crystal & symmetry & system & functional & remark & result \\
\hline
Cl6 Cs2 Na1 U1 & Fm$\bar{3}$m, cubic & - & PBEsol+SOC & doubtful: the moment doesn't fit the electron count, so bands are partly filled on this k-mesh & max. atomic spin moment m$_s$ 2.472 μ_B; largest absolute orbital contribution to an atom's magnetic moment 4.370 μ_B \\
BaCu & R-3m & (11-20) surface, 6.6 Å film & SG4 & doubtful: it includes the strain energy of another functional's geometry & surface formation energy 0.57 J m⁻² \\
Sr3ScRhO6 & R-3c & Mn substituting for Rh, 1 in 4 & r²SCAN & - & lattice constant a 9.697 Å; unit-cell parameter c 11.02 Å; average of the 6 shortest interatomic distances from the doping site 2.030 Å; relative variation of the volume per atom 0.097 % \\
Ag1 Au3 Cu2 Ga4 & Amm2, orthorhombic & - & BEEF-vdW & - & near-Fermi-level density of states (DOS, window half-width ≈ 0.4 eV) 0.298 states/eV per atom \\